| Compound | Symmetry | Case | Method | Remark | Result |
|---|---|---|---|---|---|
| sinoite (disilicon dinitride oxide) | - | H interstitial next to P replacing Si | HSE06 | some electrons of P_Si–H_i(-4) may be the host's own; P_Si–H_i(-4) may not be converged; the host may rearrange around P_Si–H_i(-4) | metastable transition level (3−/4−) above Ev 5.78 eV; metastable transition level (3−/4−) below Ec 0.83 eV |
| monoclinic hafnium(IV) oxide | P2₁/c, #14 | N replacing O next to C replacing O | r2SCAN | a level of C_O–N_O may be missing | metastable transition level (4+/3+) above Ev 0.15 eV; metastable donor level (+/0) above Ev 2.99 eV; metastable acceptor level (0/−) above Ev 2.89 eV; metastable double acceptor level (−/2−) above Ev 3.13 eV; metastable triple acceptor level (2−/3−) above Ev 2.58 eV |
| cubic scandium sesquioxide | Ia3̄, #206 | missing Sc atom next to N replacing O | HSE06 | - | metastable double acceptor level (−/2−) above Ev 3.42 eV; metastable double acceptor level (−/2−) below Ec 2.28 eV; metastable triple acceptor level (2−/3−) above Ev 2.83 eV; metastable triple acceptor level (2−/3−) below Ec 2.87 eV |
| quartz (silicon(IV) oxide) | P3₂21, #154 | K interstitial next to S replacing O | HSE06 | S_O–K_i(+1) is lower with its parts further apart; the host may rearrange around S_O–K_i(0) | metastable donor level (+/0) above Ev 7.10 eV; metastable donor level (+/0) below Ec 0.68 eV |